DD-r2SCAN predicts that interstitial Ta in rutile germanium dioxide (P42/mnm) (lowest-energy structure on the migration pathway) (remark: a rival form or path lies close; not checked against measurements) has a lowest diagonal component of the elastic dipole tensor in its principal axes, for charge state +3 and a Fermi level at the valence band edge (positive if it swells the crystal) of 45.8 eV, a middle of the three eigenvalues of the elastic dipole P, charge state q = +3, Fermi level pinned at the VBM, P > 0 for expansion of 58.2 eV and a P1 in the +3 charge state for EF = Ev (elastic dipole principal values ordered P1 ≥ P2 ≥ P3, positive for dilatation of the crystal) of 61.2 eV.
DD-r2SCAN predicts that Mn on Ga's site next to a vacancy of Ga in wurtzite GaN (P63mc) (in its lowest form at each charge) (remark: the spin is unsure; not checked against measurements) has a lowest diagonal component of the elastic dipole tensor in its principal axes, for charge state -1 and a Fermi level at the valence band edge (positive if it swells the crystal) of -0.8 eV, a middle of the three eigenvalues of the elastic dipole P, charge state q = -1, Fermi level pinned at the VBM, P > 0 for expansion of 3.7 eV and a P1 in the -1 charge state for EF = Ev (elastic dipole principal values ordered P1 ≥ P2 ≥ P3, positive for dilatation of the crystal) of 7.5 eV.